Simulation summary

| Formula | Space group | Case | Theory | e²qQ/h for ⁶⁹Ga [MHz] | Voronoi spin population of the atom [electrons] |
|---|---|---|---|---|---|
| wurtzite GaN | P6₃mc | nearest-neighbor P(N)–Ca(Ga) pair, charge 0, spin 1/2, about C3v symmetry, nucleus: Ga with 4 N at 1.94 to 1.95 Å, 4.48 Å from the atom with the most spin, mean of 6 alike | r²SCAN on HSE06 geometries | 3.26 | 0.001 |